Simulation summary

According to r2SCAN-D4//ωB97X-D3(BJ), the removal of NCO from gaseous Si(NCO)$_3$ to leave Si(NCO)$_2$ (remark: not checked against measurements) has a bond strength (BDE, 0 K) of 3.46 eV.
At the PBE0-D3(BJ)//ωB97X-D3(BJ) level, the gas-phase dissociation AlH2(SMe) → AlH(SMe) + H (remark: not checked against measurements) shows a bond strength (BDE, 0 K) of 3.35 eV.
According to B2GP-PLYP-D3(BJ)//ωB97X-D3(BJ), gas-phase CoF$_4$ fragmenting into CoF$_3$ and atomic fluorine (remark: not checked against measurements) has a bond strength (BDE, 0 K) of 1.73 eV.
According to r2SCAN-D4//ωB97X-D3(BJ), the gas-phase dissociation Ge(OEt)4 → Ge(OEt)3 + OEt (remark: not checked against measurements; a structure keeps a stray imaginary mode) has a bond strength (BDE, 0 K) of 3.57 eV.
According to PBE0-D3(BJ)//ωB97X-D3(BJ), the gas-phase dissociation TaMe2 → TaMe + CH3 (remark: not checked against measurements) has a bond strength (BDE, 0 K) of 3.14 eV.
At the CCSD(T)//ωB97X-D3(BJ) level, the fragmentation of VO into vanadium and oxygen atoms in the vapor phase (remark: not checked against measurements; some of this molecule's thresholds have a large triples correction; a ground state's spin is unsure) shows a bond strength (BDE, 0 K) of 6.49 eV.
At the PBE0-D3(BJ)//ωB97X-D3(BJ) level, the gas-phase dissociation CuCl(C2Me2) → CuCl + MeC≡CMe (C2Me2: 2-butyne) (remark: not checked against measurements) shows a bond strength (BDE, 0 K) of 1.82 eV.
According to ωB97M-V//ωB97X-D3(BJ), Ga(AsH$_3$)(g) dissociating to Ga(g) and AsH$_3$(g) (remark: not checked against measurements) has a bond strength (BDE, 0 K) of 0.08 eV.
According to B2GP-PLYP-D3(BJ)//ωB97X-D3(BJ), the gas-phase dissociation AlMe2(SH) → AlMe2 + SH (remark: not checked against measurements) has a bond strength (BDE, 0 K) of 4.16 eV.
At the PBE0-D3(BJ)//ωB97X-D3(BJ) level, the gas-phase dissociation Ta(NtBu)(OH)3 → Ta(NtBu)(OH)2 + OH (remark: not checked against measurements) shows a bond strength (BDE, 0 K) of 5.32 eV.
At the B2GP-PLYP-D3(BJ)//ωB97X-D3(BJ) level, the gas-phase dissociation Ru(CO)4(PMe3) → Ru(CO)3(PMe3) + CO (remark: not checked against measurements) shows a bond strength (BDE, 0 K) of 1.59 eV.
According to r2SCAN-D4//ωB97X-D3(BJ), the gas-phase dissociation Zn(iPr) → Zn + iPr (remark: not checked against measurements) has a bond strength (BDE, 0 K) of 0.33 eV.
According to CCSD(T)//ωB97X-D3(BJ), the gas-phase dissociation NEt3 → CH3CH2N(CH2)CH2CH3 + CH3 (parent molecule: triethylamine) (remark: not checked against measurements) has a bond strength (BDE, 0 K) of 3.37 eV.
According to ωB97M-V//ωB97X-D3(BJ), the gas-phase dissociation Hf(NMe2)3(OiPr) → Hf(NMe2)2(OiPr) + NMe2 (remark: not checked against measurements) has a bond strength (BDE, 0 K) of 4.11 eV.
At the PBE0-D3(BJ)//ωB97X-D3(BJ) level, the gas-phase dissociation AlH2(PH3) → AlH(PH3) + H (remark: not checked against measurements) shows a bond strength (BDE, 0 K) of 2.42 eV.
At the PBE0-D3(BJ)//ωB97X-D3(BJ) level, the gas-phase dissociation InCl2(SMe) → InCl(SMe) + Cl (remark: not checked against measurements) shows a bond strength (BDE, 0 K) of 3.71 eV.
According to r2SCAN-D4//ωB97X-D3(BJ), the gas-phase dissociation isoprene → CH2CHCCH2 + CH3 (parent molecule: 2-methyl-1,3-butadiene) (remark: not checked against measurements) has a bond strength (BDE, 0 K) of 3.41 eV.
According to r2SCAN-D4//ωB97X-D3(BJ), the gas-phase dissociation SiMe2(SiMe3) → SiMe(SiMe3) + CH3 (remark: not checked against measurements) has a bond strength (BDE, 0 K) of 3.04 eV.
At the r2SCAN-D4//ωB97X-D3(BJ) level, the gas-phase dissociation RhCp(N2) → Rh(N2) + Cp (remark: not checked against measurements; a ground state's spin is unsure) shows a bond strength (BDE, 0 K) of 3.30 eV.
According to CCSD(T)//ωB97X-D3(BJ), gas-phase POBr fragmenting into PBr and atomic oxygen (remark: not checked against measurements) has a bond strength (BDE, 0 K) of 6.40 eV.
According to PBE0-D3(BJ)//ωB97X-D3(BJ), the gas-phase dissociation BCl2(NSi2H6) → BCl(NSi2H6) + Cl (remark: not checked against measurements) has a bond strength (BDE, 0 K) of 5.05 eV.
At the r2SCAN-D4//ωB97X-D3(BJ) level, the gas-phase dissociation C6F14 → CF3CF2CFCF2CF2CF3 + F (parent molecule: perfluorohexane) (remark: not checked against measurements) shows a bond strength (BDE, 0 K) of 4.65 eV.
According to ωB97M-V//ωB97X-D3(BJ), the gas-phase dissociation SiF3(NMe2) → SiF2(NMe2) + F (remark: not checked against measurements) has a bond strength (BDE, 0 K) of 6.99 eV.
According to CCSD(T)//ωB97X-D3(BJ), the gas-phase dissociation C6H5I → Ph + I (parent molecule: iodobenzene) (remark: not checked against measurements) has a bond strength (BDE, 0 K) of 2.84 eV.
According to B2GP-PLYP-D3(BJ)//ωB97X-D3(BJ), the gas-phase dissociation tBu-amd → (CH3)3CNCNC(CH3)3 + CH3 (parent molecule: the neutral radical of the N,N'-di-tert-butylacetamidinato ligand) (remark: not checked against measurements) has a bond strength (BDE, 0 K) of 0.35 eV.
According to B2GP-PLYP-D3(BJ)//ωB97X-D3(BJ), the gas-phase dissociation B(iPr)Cl2 → B(iPr)Cl + Cl (remark: not checked against measurements) has a bond strength (BDE, 0 K) of 5.15 eV.
According to ωB97M-V//ωB97X-D3(BJ), the gas-phase dissociation AsEt3 → AsEt2 + C2H5 (remark: not checked against measurements) has a bond strength (BDE, 0 K) of 2.63 eV.
At the B2GP-PLYP-D3(BJ)//ωB97X-D3(BJ) level, the gas-phase dissociation AlH2(OiPr) → AlH2 + OiPr (remark: not checked against measurements) shows a bond strength (BDE, 0 K) of 5.05 eV.
At the B2GP-PLYP-D3(BJ)//ωB97X-D3(BJ) level, the gas-phase dissociation GaBr3(C2H4) → GaBr3 + C2H4 (remark: not checked against measurements) shows a bond strength (BDE, 0 K) of 0.42 eV.
At the ωB97M-V//ωB97X-D3(BJ) level, the gas-phase dissociation TeCl4 → TeCl3 + Cl (remark: not checked against measurements) shows a bond strength (BDE, 0 K) of 2.47 eV.
According to CCSD(T)//ωB97X-D3(BJ), the removal of OH from gaseous As(OH)$_2$ to leave As(OH) (remark: not checked against measurements) has a bond strength (BDE, 0 K) of 3.52 eV.
At the B2GP-PLYP-D3(BJ)//ωB97X-D3(BJ) level, the gas-phase dissociation Si(NHtBu) → Si + NHtBu (remark: not checked against measurements) shows a bond strength (BDE, 0 K) of 4.18 eV.